Simulation summary

Compound & Method & Remark & ΦBn [eV] & ΦBp [eV] \\
\hline
Ru2B3 on a Si (100) substrate & r2SCAN with HSE06 band edges & this method failed its lab check & 0.53 & 0.59 \\